DFT results

Formula, Symmetry, System, Functional, Remark, ΔH_f [eV per atom], experimental value
Cr2PbGeI2, -, 2D form, PBE, -, 0.07, -
ordered Ga0.5Al0.5P0.25As0.75, No. 38, -, PET-MAD-S 1.6+D3(BJ) (machine-learned potential), -, -0.54, -
LaScAl2O6, P21/c, -, r²SCAN+D3(BJ), doubtful: it includes the strain energy of another functional's geometry, -3.40, -
In2GaAs3, No. 156, -, MACE-MPA-0 (machine-learned potential), -, -0.26, -
ordered Hf0.75Ti0.25O2, No. 25, -, PBE, -, -3.35, -
TlCoAsO4, C2/c, -, PBE+U, -, -1.50, -
ordered Hf0.25Ti0.75O2, No. 3, -, PBE, -, -3.16, -
HfSeTe, No. 156, -, r²SCAN+rVV10, doubtful: it includes the strain energy of another functional's geometry, -1.25, -
AlBAs2, No. 12, -, rev-vdW-DF2, -, 0.00, -
ordered PbTe0.5S0.5, No. 166, -, PBE, -, -0.45, -
Hf2CTe2, No. 139, -, r²SCAN+D3(BJ), -, -0.66, -
GeHf2N4, No. 6, -, optB88-vdW, -, -1.28, -
Pb2ScTaO6, Amm2, -, r²SCAN, doubtful: it includes the strain energy of another functional's geometry, -2.63, -
Mn3Fe3Sn2, P-6m2, -, LAK, doubtful: it includes the strain energy of another functional's geometry, 0.41, -
PbZn5S6, No. 156, -, PET-OMat-S (machine-learned potential), -, -0.71, -
AgCuSn2, No. 25, -, PET-MAD-S 1.6 (machine-learned potential), -, 0.23, -
Cu6SnGa, No. 25, -, PET-MAD-S 1.6 (machine-learned potential), -, -0.04, -
H2SnMoO6, No. 148, -, RPBE, doubtful: it includes the strain energy of another functional's geometry, -1.08, -
CaMg2Bi2, No. 164, -, PET-OMat-S (machine-learned potential), -, -0.51, -
ordered ZrS1.5Se0.5, No. 156, -, LDA, doubtful: it includes the strain energy of another functional's geometry, -1.59, -
ordered Sn0.5Ge0.25Si0.25O2, No. 12, -, PBE, -, -1.79, -
YGaN2, No. 156, -, PBE, -, -0.87, -
WReS4, P-6m2, -, PBEsol, doubtful: it includes the strain energy of another functional's geometry, -0.63, -
titanium dibromide (TiBr2), No. 225, -, PBEsol, -, -0.96, TiBr2 (P-3m1): formation enthalpy -402 kJ/mol (298 K)